First-principles data

HfPtNi4 (F-43m), neutral Hf vacancy, 24-atom cell; PBEsol+DMFT; largest lasting moment of a d shell in the paramagnet: 0.287 μB; largest instantaneous moment of a d shell: 1.037 μB
hexagonal Au$_2$Nb(10$\bar{1}$0) surface (P6/mmm), d$_{slab}$ = 4.0 Å; PBEsol+DMFT; largest lasting moment of a d shell in the paramagnet: 0.492 μB; largest instantaneous moment of a d shell: 1.886 μB; mass enhancement of the quasiparticles: 1.284
hexagonal CoNi (P$\bar{6}$m2); PBEsol+DMFT; largest lasting moment of a d shell in the paramagnet: 0.917 μB; largest instantaneous moment of a d shell: 1.647 μB; mass enhancement of the quasiparticles: 2.314
triclinic GaPd$_8$Te$_2$ (P$\bar{1}$); PBEsol+DMFT; largest lasting moment of a d shell in the paramagnet: 0.020 μB; largest instantaneous moment of a d shell: 0.691 μB; mass enhancement of the quasiparticles: 1.040
rhombohedral GeTe, Cr$_\text{Ge}$ center, 6.25% Cr substitution; PBEsol+DMFT; largest lasting moment of a d shell in the paramagnet: 4.355 μB; largest instantaneous moment of a d shell: 4.436 μB
Ba3NiO4 (R-3c), Cd substituting for Ni, 1 in 4; PBEsol+DMFT; largest lasting moment of a d shell in the paramagnet: 1.894 μB; largest instantaneous moment of a d shell: 1.935 μB
rhombohedral F$_6$RhZn (R$\bar{3}$), Bi$_\text{Rh}$ center, on 1 of 4 sublattice sites; PBEsol+DMFT; largest lasting moment of a d shell in the paramagnet: 0.909 μB; largest instantaneous moment of a d shell: 1.356 μB
CoPt2Cu (I4/mmm), (100) surface, 3.8 Å film; PBEsol+DMFT; largest lasting moment of a d shell in the paramagnet: 1.875 μB; largest instantaneous moment of a d shell: 2.034 μB
tetragonal Co$_2$Mo$_2$W(110) surface (I4mm), d$_{slab}$ = 4.4 Å; PBEsol+DMFT; largest lasting moment of a d shell in the paramagnet: 0.234 μB; largest instantaneous moment of a d shell: 1.809 μB; mass enhancement of the quasiparticles: 1.279
monoclinic Mo$_3$S$_2$SeTe$_3$ (Cm); PBEsol+DMFT; largest lasting moment of a d shell in the paramagnet: 0.073 μB; largest instantaneous moment of a d shell: 1.768 μB
monoclinic Cu$_6$PdPt$_5$ (P2/m); PBEsol+DMFT; largest lasting moment of a d shell in the paramagnet: 0.035 μB; largest instantaneous moment of a d shell: 0.650 μB; mass enhancement of the quasiparticles: 1.003
VTe4, Sn substituting for V in a sheet, 1 in 4; PBEsol+DMFT; largest lasting moment of a d shell in the paramagnet: 1.890 μB; largest instantaneous moment of a d shell: 2.507 μB
cubic AlGeNi (F$\bar{4}$3m), Zn$_\text{Ni}$ center, on 1 of 8 sublattice sites; PBEsol+DMFT; largest lasting moment of a d shell in the paramagnet: 0.011 μB; largest instantaneous moment of a d shell: 0.948 μB
monoclinic Ca$_2$MnO$_6$Ta (P2$_1$/m); PBEsol+DMFT; largest lasting moment of a d shell in the paramagnet: 3.902 μB; largest instantaneous moment of a d shell: 3.982 μB
monoclinic NiO$_3$Si (C2/c), V$_\text{O}^{0}$ center (site 1 of 3), supercell size: 40 atoms; PBEsol+DMFT; largest lasting moment of a d shell in the paramagnet: 1.896 μB; largest instantaneous moment of a d shell: 1.923 μB
orthorhombic C$_3$Si$_2$Ti(010) surface (Imm2), d$_{slab}$ = 9.6 Å; PBEsol+DMFT; largest lasting moment of a d shell in the paramagnet: 0.000 μB; largest instantaneous moment of a d shell: 1.449 μB